| Crystal | Symmetry | Case | Theory | Remark | Result |
|---|---|---|---|---|---|
| GaAs | F-43m | As-site O at the As core of the 90° Lomer dislocation, Burgers vector 1/2⟨110⟩, line along ⟨110⟩, glide plane (001), core structure: 5/7 ring, one defect per 16.0 Å of line | DFT (r2SCAN) | this method missed its lab check in Si; includes the potential of a charged line, which depends on the cell; the crystal between the cell's cores is strongly sheared | segregation energy to the dislocation with E_F at VBM + 0.24 eV, sign chosen so that positive means attraction 1.43 eV; segregation energy to the dislocation with E_F at VBM + 0.37 eV, sign chosen so that positive means attraction 1.43 eV |
| InP | F-43m | substitutional S on the P site at the In-core undissociated 60° dislocation, Burgers vector 1/2⟨110⟩, line along ⟨110⟩, glide plane (111), core structure: glide set, with a 5/7 ring and a single period, one defect per 16.7 Å of line | dielectric-dependent r2SCAN hybrid on r2SCAN geometries | the same calculation in r2SCAN missed its lab check in Si; includes the potential of a charged line, which depends on the cell | E_b to the dislocation (q = +1, E_b > 0 attractive) 0.19 eV |
| BAs | F-43m | Ge on As's site at the As core of the 30° Shockley partial, Burgers vector 1/6⟨112⟩, line along ⟨110⟩, glide plane (111), core structure: glide set, with its core atoms paired along the line, one defect per 13.5 Å of line | dielectric-dependent r2SCAN hybrid on r2SCAN geometries | the same calculation in r2SCAN missed its lab check in Si; includes the potential of a charged line, which depends on the cell | E_b to the dislocation (q = -1, E_b > 0 attractive) 0.80 eV |
| Si | Fd-3m | interstitial Ga at the Lomer edge dislocation, Burgers vector 1/2⟨110⟩, line along ⟨110⟩, glide plane (001), core structure: 5/7 ring, one defect per 15.4 Å of line | DFT (r2SCAN) | this method missed its lab check; the crystal between the cell's cores is strongly sheared | E_b to the dislocation (q = +1, E_b > 0 attractive) 1.37 eV |